bare Cu(100) slab, N atom (bonded to 5 Cu of the surface) of adsorbed atomic N, coverage 0.99 × 10¹⁴ cm⁻² | r2SCAN+rVV10 | shortest adsorbate–surface N–Cu distance 1.89 Å | maximum N–Cu bond distance to the substrate 2.19 Å | vertical position with respect to the top non-H surface atom prior to adsorption 0.4 Å